DFT results

Calculations on the point defect H_As in indium arsenide (BTE-RTA, T = 300 K, n_def = 1 × 10^20 cm^-3, charge q = +2, H relaxed into a vacancy–H_i-like complex, phonon–electron scattering omitted) with r²SCAN + T-matrix and Boltzmann transport (remark: this method missed its lab check on dopants that give free carriers; the defect's scattering is probably a little low; the host's gap nearly or wholly closes in this functional) yield a vibrational frequency below which modes carry 50% of the phonon heat flux of 0.72 THz and a phonon mean free path at 50% cumulative thermal conductivity of 280 nm.